Calculated properties

## amorphous Hf-Ba-Sc-O (cation ratio Hf:Ba:Sc = 60:35:5)
r2SCAN+rVV10 results
remark: a learned potential made the glass
harmonic phonon specific heat at 100 K: 0.140 J/(g K)
harmonic phonon specific heat at 150 K: 0.194 J/(g K)
harmonic phonon specific heat at 200 K: 0.235 J/(g K)
harmonic phonon specific heat at 250 K: 0.265 J/(g K)
harmonic phonon specific heat at 300 K: 0.286 J/(g K)
harmonic phonon specific heat at 400 K: 0.312 J/(g K)

## amorphous HfSiO4, point defect V_O
HSE06 results
remark: this method failed its lab check; a learned potential made the glass
site-to-site standard deviation of the ε(+2/+1) transition level relative to the valence band maximum: 0.39 eV
site-to-site standard deviation of the ε(+1/0) transition level relative to the valence band maximum: 0.58 eV
site-to-site standard deviation of the ε(0/-1) transition level relative to the valence band maximum: 0.25 eV
site-to-site standard deviation of the ε(-1/-2) transition level relative to the valence band maximum: 0.48 eV
site-to-site standard deviation of the ε(+2/0) transition level relative to the valence band maximum: 0.38 eV
site-to-site standard deviation of the ε(0/-2) transition level relative to the valence band maximum: 0.21 eV

## amorphous Si29.6La5.1Al1.8O51.4N12.1
r2SCAN+rVV10 results
remark: a learned potential made the glass
material density: 3.22 g/cm3

## amorphous Al2O3, point defect Ir_Al, averaged over sites
HSE06 results
remark: this method missed its lab check; a learned potential made the glass; often inside a band
+1 → +2 charge transition level above the valence band top, atoms fixed in the relaxed structure of charge state +1: -0.49 eV
vertical charge transition level below the CBM, charge +1 to +2: 5.95 eV
0 → -1 charge transition level above the valence band top, atoms fixed in the relaxed structure of charge state 0: 5.29 eV
vertical charge transition level below the CBM, charge 0 to -1: 0.17 eV
-1 → -2 charge transition level above the valence band top, atoms fixed in the relaxed structure of charge state -1: 6.06 eV
vertical charge transition level below the CBM, charge -1 to -2: -0.60 eV

## amorphous Hf-Zr-Y-O (cation ratio Hf:Zr:Y = 63:27:10)
r2SCAN+rVV10 results
remark: a learned potential made the glass
average Born effective charge of Hf: 5.05 e
average Born effective charge of O: -2.54 e
average Born effective charge of Y: 3.97 e
average Born effective charge of Zr: 5.12 e

## amorphous Ge38Ga29Se33
r2SCAN+rVV10 results
remark: a learned potential made the glass
material density: 5.05 g/cm3

## amorphous germanium-silicon-selenium-sulfur (5 at.% Ge, 26 at.% Si, 56 at.% Se and 13 at.% S)
r2SCAN+rVV10 results
remark: a learned potential made the glass
harmonic phonon specific heat at 500 K: 0.401 J/(g K)
harmonic phonon specific heat at 600 K: 0.407 J/(g K)

## amorphous Mg/La-doped HfO2 (19 cation % Mg and 5 cation % La)
r2SCAN+rVV10 results
remark: a learned potential made the glass
harmonic phonon specific heat at 100 K: 0.125 J/(g K)
harmonic phonon specific heat at 150 K: 0.187 J/(g K)
harmonic phonon specific heat at 200 K: 0.237 J/(g K)
harmonic phonon specific heat at 250 K: 0.274 J/(g K)
harmonic phonon specific heat at 300 K: 0.301 J/(g K)
harmonic phonon specific heat at 400 K: 0.335 J/(g K)

## amorphous iron-tungsten-boron (72 at.% Fe, 13 at.% W and 15 at.% B)
r2SCAN results
remark: a learned potential made the glass
harmonic phonon specific heat at 500 K: 0.357 J/(g K)
harmonic phonon specific heat at 600 K: 0.362 J/(g K)

## amorphous (Hf0.68Si0.32)O2
r2SCAN results
remark: a learned potential made the glass
low-frequency dielectric constant: 13.115

## amorphous cobalt-hafnium-niobium (67 at.% Co, 20 at.% Hf and 13 at.% Nb)
r2SCAN results
remark: a learned potential made the glass
material density: 10.580 g/cm3
⟨CN⟩: 12.3
average bond distance: 2.688 Å
formation energy relative to the pure elements: -0.037 eV atom⁻¹

## amorphous Ti-Hf-Lu-O (cation ratio Ti:Hf:Lu = 62:24:14)
r2SCAN+rVV10 results
remark: a learned potential made the glass; this method failed its lab check; its conductivities tend to be low
κ_AF at 100 K: 0.419 W/(m·K)
κ_AF at 150 K: 0.617 W/(m·K)
κ_AF at 200 K: 0.770 W/(m·K)
κ_AF at 250 K: 0.881 W/(m·K)
κ_AF at 400 K: 1.06 W/(m·K)
κ_AF at 500 K: 1.12 W/(m·K)

## amorphous Mg-doped SiO2 (15 cation % Mg)
a learned potential results
mass density ρ_m: 2.268 g/cm3
atomic density: 68.141 atoms/nm³
average coordination number of the cations: 4.079

## amorphous germanium-antimony-selenium-sulfur (12 at.% Ge, 22 at.% Sb, 13 at.% Se and 53 at.% S)
r2SCAN with HSE06's shift results
remark: a learned potential made the glass; this method failed a lab check: Tauc gap, between like materials
theoretical optical band gap (Tauc): 2.025 eV

## amorphous Ti-Al-Nb-Zr-O (cation ratio Ti:Al:Nb:Zr = 51:26:18:5)
r2SCAN with HSE06's shift results
remark: a learned potential made the glass
theoretical optical band gap (Tauc): 4.157 eV
real part of the refractive index at 633 nm: 2.184

## amorphous SiC (2.487 g/cm3)
r2SCAN results
remark: a learned potential made the glass
low-frequency dielectric constant: 11.877